H interstitial in a stack of monoclinic HfO2(001) between two TiN(111) electrodes (2.8 Å inside the electrode from interface 1, 6.3×10¹³ per cm²) was studied in LAK (remark: one site in one model; not checked against measurements), where its defect formation energy for electrons exchanged with the electrode Fermi level, with respect to H2 molecules equals 2.35 eV.
the bimolecular gas-phase exchange TaBr5 + GeH4 → TaHBr4 + GeH3Br was studied in ωB97X-D3(BJ), where its reaction entropy ΔSr (298 K, 1 bar) equals 29.7 J/(mol K) and its zero-point energy correction to the reaction enthalpy equals 3.7 kJ/mol.